* hydrogenated amorphous silicon carbonitride (SiCN:H) with 39% H (modelled as Si36N22C28H54), reaction Si-N + H2O → Si-OH + H-N of one molecule with one Si-N bond, at one 1.72 Å bond picked as typical, with the attacked Si bonded to 3 N and 1 C, and the leaving N to 1 H and 2 Si at angles of 118° and 128° to the bond: r2SCAN+rVV10 (remark: the glass is a bond-switching model; leaves out any barrier to the bond's final parting) calculated gap of the cell at Γ (at the transition state) 3.61 eV
* monoclinic LaPt2Ge2 (P21/c, monoclinic), r2SCAN-relaxed structure, b < c < a: HSE06 + Boltzmann transport with a constant mean free path (remark: not checked against measurements) transverse orbital magnetoresistance Δρ/ρ (averaged over three axes, with field times mean free path at 100 T nm) 4.4 %, transverse orbital magnetoresistance Δρ/ρ (averaged over three axes, with field times mean free path at 1000 T nm) 93 %, longitudinal orbital magnetoresistance Δρ/ρ (averaged over three axes, with field times mean free path at 100 T nm) 2.1 %, longitudinal orbital magnetoresistance Δρ/ρ (averaged over three axes, with field times mean free path at 1000 T nm) 30 %